Computed values

Crystal & Symmetry & System & measured & Method & Remark & EA [eV] \\
\hline
NaClF₂ & No. 166 & (101̄0) face, slab thickness = 8.6 Å & - & LDA & - & 5.30 \\
ordered Ga₀.₇₅Al₀.₂₅N & No. 8 & (010) face, slab thickness = 7.9 Å & - & r²SCAN+D3(BJ) & - & 3.62 \\
NaIBr₂ & No. 194 & (112̄0) face, slab thickness = 9.2 Å & - & HSE06 & - & 4.20 \\
Sr2P2O7 & C2/m & (110) surface, 5.7 Å film & - & r²SCAN+D3(BJ)-ATM & - & 1.01 \\
PbHfO₃ (lead hafnate) & No. 11 & (010) face, slab thickness = 6.9 Å & - & HSE06 & - & 2.01 \\
SiC & Amm2 & (010) surface, 12.6 Å film & SiC (4H, P63mc): electron affinity = 3.8 eV (approximate value) & r²SCAN & - & 4.32 \\
Rb₄IrO₄ & No. 87 & (100) face, slab thickness = 8.2 Å & - & HISS & not the ground state & 0.99 \\
KAt & Fm-3m & (110) surface, 12.7 Å film & - & r²SCAN & - & 1.93 \\
BaLaCuS₃ & No. 11 & (010) face, slab thickness = 6.1 Å & - & HSE06 & - & 2.58 \\
TiGeN₂O & No. 9 & (010) face, slab thickness = 9.0 Å & - & AM05 & - & 3.04 \\
BaAlSiF & No. 129 & (100) face, slab thickness = 12.6 Å & - & r²SCAN & - & 3.16 \\
YSc₂N₃ & No. 11 & (100) face, slab thickness = 16.9 Å & - & r²SCAN & - & 2.59 \\
Cd3Hg2Se2Te3 & Cm & (010) surface, 6.7 Å film & - & PBEsol & - & 4.13 \\
GaAl₂AsSb₂ & No. 119 & (100) face, slab thickness = 10.6 Å & - & HISS & - & 4.14 \\
KCuH2 & C2/m & (110) surface, 16.6 Å film & - & HISS & - & 1.12 \\
ScAgTe₂O₈ & No. 65 & (010) face, slab thickness = 10.7 Å & - & r²SCAN & - & 5.72 \\
MgHfNi₂Bi₂ & No. 122 & (110) face, slab thickness = 4.4 Å & - & HISS & - & 3.60 \\
VTe₂H & No. 160 & two-dimensional structure, 2L & - & TASK & - & 3.75 \\
TlCdSbCl₆ & No. 149 & (112̄0) face, slab thickness = 10.2 Å & - & TASK & - & 3.07 \\
Y₄N₂STe₂ & No. 12 & (110) face, slab thickness = 11.1 Å & - & PBEsol & - & 3.36 \\
BeSnSb₂ & - & (110) thin film, approximately 11 Å thick, indexed in the ordered unit cell, with As on the outermost Sb sites & - & v2-sregTM & - & 4.68 \\
Rb₂LiCrI₆ & - & (101̄0) thin film, approximately 14 Å thick, indexed in the ordered unit cell, with Cl on the outermost I sites & - & PBEsol & - & 3.91 \\
InSbSe₃ & No. 62 & (100) face, slab thickness = 5.0 Å & - & PBEsol & - & 4.85 \\
Cd₂SnS₂Se & No. 156 & (112̄0) face, slab thickness = 9.9 Å & - & r²SCAN & - & 4.18 \\
alpha-uranium(VI) oxide & No. 164 & (101̄0) face, slab thickness = 19.5 Å & - & TASK & - & 5.36 \\
InGaTe₃ & No. 5 & (100) face, slab thickness = 19.1 Å & - & HSE06 & doubtful: the cell's symmetry or starting geometry may have kept it from a lower structure & 4.47 \\
Fr₂RbNbTe₄ & No. 121 & (100) face, slab thickness = 9.2 Å & - & HSE06 & doubtful: the cells may differ in a second way, such as a distortion that only some of them made, so their differences needn't come from the stated change & 3.27 \\
LiBaBi & No. 129 & (100) face, slab thickness = 10.0 Å & - & HSE06 & - & 2.28 \\
NaCdAs & F-43m & (110) surface, 9.2 Å film & - & PBEsol & - & 3.30 \\
BiSbSeTe₂ & No. 160 & two-dimensional structure, layer number N = 1 & - & HSE06 & doubtful & 4.71 \\
scheelite hafnium germanate & - & (101) face, slab thickness = 4.4 Å & - & vdW-DF3-opt1 & - & 3.72 \\
In₅NP₂As₂ & No. 8 & (010) face, slab thickness = 6.1 Å & - & PBEsol & - & 4.40 \\